{"formula": "otherwise hydrogen-covered germanium (001)-(2×1) surface", "case": "reaction SiH2CH3* + H* → SiH2* + CH4(g) (elimination from an adsorbed fragment; the group's CH3 leaves with the other site's H) at the two atoms of one dimer (Ge-SiH2CH3 and Ge-H), periodic surface cell, 2.56 nm²", "xc": "RPBE//r2SCAN+rVV10", "remark": "not checked against measurements", "reaction barrier, largest energy increase from a minimum to a saddle [eV]": 2.41}
{"formula": "amorphous SiO2 with 4.1 F per nm²", "case": "ligand transfer F* + HBr → Br* + HF, which hands Br to a top Si atom (originally bonded to 3 O and 1 F), 1.45 nm² cell", "xc": "r2SCAN+rVV10", "remark": "this method missed its lab check on barriers; one patch of a glass that a learned potential made; the surface is metastable, as it has a lower form", "E_a from the adsorbed state [eV]": 1.90, "transition-state energy vs. reactants at infinite separation [eV]": 1.56, "backward barrier from the adsorbed product state [eV]": 1.12, "effective barrier including desorption, defined as the largest rise from any state to a later state [eV]": 1.90}